When an O atom (bonded to 1 In, 2 Ga and 1 Zn; 3.48 Å from the defect) at interstitial H (charge +1; as a hydroxyl; nearest metals Zn at 2.4 Å, Zn at 2.4 Å, In at 2.5 Å, Ga at 2.6 Å and Ga at 2.9 Å) in amorphous InGaZnO4 (cooled at 3 K/ps) is calculated with DFT (r2SCAN) (remark: not checked against measurements; a learned potential made the glass; includes a lasting rearrangement of the glass; without the cell's charged background, about 0.2 eV higher per unit of positive charge; with the core hole its sign may differ), the initial-state O 1s core-level shift (CLS) from the mean O binding energy in the defect-free film is 0.14 eV and the initial-state chemical shift of the O 1s XPS binding energy from the same atom's defect-free value is 0.03 eV.
We ran DFT (r2SCAN) on an O atom (bonded to 3 In and 1 Ga; 2.64 Å from the defect) at an O vacancy holding one H (charge -1; as H on metal; the missing O was bonded to 1 In and 2 Ga; nearest metals Ga at 1.8 Å, In at 2.1 Å, Ga at 2.7 Å, In at 3.2 Å and Zn at 3.3 Å) in amorphous In-Ga-Zn oxide (In:Ga:Zn = 2:1:1) (remark: not checked against measurements; a learned potential made the glass; it may ionize in a larger cell; metals trap two of the electrons, and in HSE06 such forms are almost never as stable as charge +1; includes a lasting rearrangement of the glass; without the cell's charged background, about 0.2 eV higher per unit of positive charge; with the core hole its sign may differ) and found that its initial-state O 1s core-level shift (CLS) from the mean O binding energy in the defect-free film is 0.45 eV and its initial-state chemical shift of the O 1s XPS binding energy from the same atom's defect-free value is 0.00 eV.
When an O atom (bonded to 1 Ga and 2 Zn; to 1 In, 1 Ga and 1 Zn without the defect; 2.84 Å from the defect) at interstitial H (charge +1; as a hydroxyl; nearest metals Ga at 2.3 Å, Zn at 2.7 Å, In at 2.7 Å, Ga at 2.9 Å and In at 2.9 Å) in amorphous 1:3:2 indium-gallium-zinc oxide is calculated with DFT (r2SCAN) (remark: not checked against measurements; a learned potential made the glass; without the cell's charged background, about 0.2 eV higher per unit of positive charge; with the core hole its sign may differ), the initial-state O 1s core-level shift (CLS) from the mean O binding energy in the defect-free film is 0.03 eV and the initial-state chemical shift of the O 1s XPS binding energy from the same atom's defect-free value is 0.16 eV.
We ran DFT (r2SCAN) on an O atom (bonded to 4 Zn; 2.65 Å from the defect) at interstitial H (charge +1; as a hydroxyl; nearest metals Zn at 2.4 Å, Zn at 2.6 Å, Zn at 2.6 Å, Zn at 3.0 Å and Ga at 3.0 Å) in amorphous Ga-Zn oxide (Ga:Zn = 1:5) (remark: not checked against measurements; a learned potential made the glass; without the cell's charged background, about 0.2 eV higher per unit of positive charge; with the core hole its sign may differ) and found that its initial-state O 1s core-level shift (CLS) from the mean O binding energy in the defect-free film is 0.42 eV and its initial-state chemical shift of the O 1s XPS binding energy from the same atom's defect-free value is 0.14 eV.